We ran r²SCAN on V3Ni7 (C2/m) and found that its states at the Fermi level per eV per atom of its element (V 3d) is 0.96 and its states at the Fermi level per eV per atom of its element (Ni 3d) is 0.42.

When CrFeZn2 (P4mm) is calculated with r²SCAN, the states at the Fermi level per eV per atom of its element (Cr 3d) is 0.38, the states at the Fermi level per eV per atom of its element (Fe 3d) is 0.64 and the states at the Fermi level per eV per atom of its element (Zn 3d) is 0.007.